First-principles data

1. rubidium sodium platinum fluoride (RbNaPtF₆) (P312), neutral native rubidium interstitial, 27-atom cell, from the pure elements: DFT-LDA (remark: doubtful: it includes the strain energy of another functional's geometry) formation enthalpy -1.62 eV
2. FeCo3Si4 (R3), neutral Fe vacancy, 32-atom cell, from the pure elements: HSE06 hybrid DFT (remark: doubtful: it includes the strain energy of another functional's geometry) formation enthalpy 0.79 eV
3. TaCo₂Ni intermetallic (P4/mmm), neutral antisite nickel on the tantalum sublattice, 32-atom cell, from the pure elements: BEEF-vdW (remark: doubtful: it includes the strain energy of another functional's geometry) formation enthalpy 1.78 eV
4. yttrium scandium indium nitride (YScIn₂N₄) (I4/mmm), neutral fluorine at an interstitial site, 32-atom cell, from the pure elements: r2SCAN meta-GGA formation enthalpy -0.34 eV
5. rubidium sodium mercury fluoride (RbNaHgF₆) (P312), neutral fluorine vacancy, 27-atom cell, from the pure elements: DFT (PBEsol) formation enthalpy 0.46 eV
6. Sr2MgAg4Ga3 (P-4m2), neutral Mg-on-Ga antisite (5-fold site), 30-atom cell, from the pure elements: r2SCAN meta-GGA formation enthalpy 0.54 eV
7. Cd₇S₃SeTe₃ (R3m), neutral tellurium vacancy (site 3 of 3), 42-atom cell, from the pure elements: MS-B86bl (remark: doubtful: it includes the strain energy of another functional's geometry) formation enthalpy 1.96 eV
8. lithium barium niobium oxide (LiBa₅Nb₄O₁₅) (R3̄m), neutral barium vacancy (site 1 of 3), 25-atom cell, from the pure elements: HSE06 hybrid DFT (remark: doubtful: it includes the strain energy of another functional's geometry) formation enthalpy 7.08 eV